Benchmark for Lu3Au3Sb4 (I-43d)

Lattice constant a: calculated: HSE06 9.795 Å; r²SCAN 9.792 Å | lab: 9.723 Å (Au3Y3Sb4 type)